Task: estimate the DD-PBE0 on HSE06 geometries result for the copper-calcium pair (Cu<sub>i</sub>–Ca<sub>Al</sub>) in corundum (aluminum(III) oxide) (charge -1, spin 1/2, about C3 symmetry, nucleus: O with 3 Al at 1.79 to 1.88 Å and 1 Cu at 2.10 Å, 2.46 Å from the atom with the most spin, mean of 3 alike) (remark: this charge is never the stable one; the sign means little, as η is near 1).
Answer: electric quadrupole interaction constant eQV_zz/h of O-17 2.31 MHz

Task: estimate the r2SCAN on HSE06 geometries result for the niobium-lanthanum pair (Nb<sub>Zr</sub>–La<sub>Zr</sub>) in monoclinic zirconium(IV) oxide (P2<sub>1</sub>/c) (charge +1, spin 1/2, about C1 symmetry, nucleus: O with 1 O at 2.10 Å and 4 Zr at 2.21 to 2.51 Å, with the most spin) (remark: a lower, rearranged state exists).
Answer: electric quadrupole interaction constant eQV_zz/h of O-17 -6.84 MHz and N↑ − N↓ in the atom's Voronoi cell 0.456 electrons

Q: What does r2SCAN on HSE06 geometries give for the yttrium-tin pair (Y<sub>Hf</sub>–Sn<sub>Hf</sub>) in monoclinic hafnium(IV) oxide (charge +1, spin 1, about C1 symmetry, nucleus: O with 3 Hf at 2.03 to 2.16 Å, 2.76 Å from the atom with the most spin)?
A: The electric quadrupole interaction constant eQV_zz/h of O-17 is -1.40 MHz and the N↑ − N↓ in the atom's Voronoi cell is 0.076 electrons.

Task: estimate the r2SCAN on HSE06 geometries result for the silicon-aluminum pair (Si<sub>Hf</sub>–Al<sub>Zr</sub>) in hafnium zirconate (Pc) (polar orthorhombic phase, Hf and Zr in alternate (001) planes, charge 0, spin 1/2, about C1 symmetry, nucleus: O with 2 Hf at 2.00 to 2.21 Å and 1 Zr at 2.14 Å, 2.87 Å from the atom with the most spin) (remark: a lower, rearranged state exists).
Answer: electric quadrupole interaction constant eQV_zz/h of O-17 1.51 MHz and N↑ − N↓ in the atom's Voronoi cell 0.028 electrons